DFT (r2SCAN) predicts that intermetallic YNb₂Pd₉ (space group P4/mmm) has an electronic density of states near the Fermi level (within about 0.4 eV) of 0.881 states/eV per atom. DFT (r2SCAN) predicts that a Fe_W center in tungsten diarsenide (space group C2/m) (1 in 12) has an electronic density of states near the Fermi level (within about 0.4 eV) of 0.373 states/eV per atom. DFT-PBEsol gives a Cr_Mo center (6-fold site) in MoHfCN (space group P31m) (11.1% Cr) an electronic density of states near the Fermi level (within about 0.4 eV) of 0.442 states/eV per atom. hybrid DFT (HSE06) predicts that a La_Nb center in δ′-niobium(III) nitride (1 in 18) has an electronic density of states near the Fermi level (within about 0.4 eV) of 0.213 states/eV per atom.